Calculated properties

According to r2SCAN, intermetallic Gd2ThMg (P4/mmm) has an orbital-resolved DOS at EF for Gd 5d (eV⁻¹ per Gd atom) of 0.63, an orbital-resolved DOS at EF for Gd 4f (eV⁻¹ per Gd atom) of 0.029, an orbital-resolved DOS at EF for Th 6d (eV⁻¹ per Th atom) of 0.62 and an orbital-resolved DOS at EF for Th 5f (eV⁻¹ per Th atom) of 0.24.

According to r2SCAN, intermetallic NbNiRu (Amm2) has a nearest-neighbour bond length d(Nb–Ru) of 2.55 Å, a nearest-neighbour bond length d(Nb–Ni) of 2.61 Å and a Ni–Ni nearest-neighbor distance of 2.62 Å.